formula & functional & remark & distance to the nearest W atom (at its lowest site) [Å] & height above the clean surface's outermost atom (at its lowest site) [Å] & Bader charge (at its lowest site) [e] & magnitude of its Hirshfeld spin moment (at its lowest site) [μB] \\
\hline
isolated Mo adatom on W(110) whose top layer contains Pb at a fraction of 1/4 & r2SCAN+rVV10 & the adatom is metastable, as it's lower once it enters or rearranges the surface; the added element's arrangement is assumed & 2.48 & 1.00 & -0.10 & 0.00 \\